{"formula": "YInSe3", "sg": "P3m1", "xc": "r2SCAN+rVV10", "B0 [GPa]": 36}